{"compound": "Ag at the Σ9 (221)[1-10] symmetric tilt grain boundary in fcc Cu", "system": "substituting for Cu, 2.61 solute atoms per nm²", "method": "PBEsol + Landauer transport", "remark": "the same calculation in r2SCAN missed its lab check on pure metals' clean boundaries", "segregation-induced change in GB specific resistance [fΩ m²]": 0.011, "RA product [fΩ m²]": 0.256, "mean electron reflection probability [%]": 22.6, "area-normalized Landauer conductance [×10¹⁵ S/m²]": 0.8826}
{"compound": "Al at the Σ5 (310)[001] symmetric tilt grain boundary in bcc Mo", "system": "substituting for Mo, 6.37 solute atoms per nm²", "method": "r²SCAN + Landauer transport", "remark": "this method missed its lab check on pure metals' clean boundaries; the solute changed the boundary's structure; may not be converged", "segregation-induced change in GB specific resistance [fΩ m²]": 0.944, "RA product [fΩ m²]": 1.61, "mean electron reflection probability [%]": 66.4, "area-normalized Landauer conductance [×10¹⁵ S/m²]": 0.4122}
{"compound": "H-containing Σ7 (0001) CSL twist boundary in hcp Ru", "system": "interstitial dopant, areal concentration 2.26×10¹⁸ m⁻²", "method": "PBEsol + Landauer transport", "remark": "the same calculation in r2SCAN missed its lab check on pure metals' clean boundaries; may not be converged", "segregation-induced change in GB specific resistance [fΩ m²]": 0.014, "RA product [fΩ m²]": 0.639, "mean electron reflection probability [%]": 51.7, "area-normalized Landauer conductance [×10¹⁵ S/m²]": 0.8093}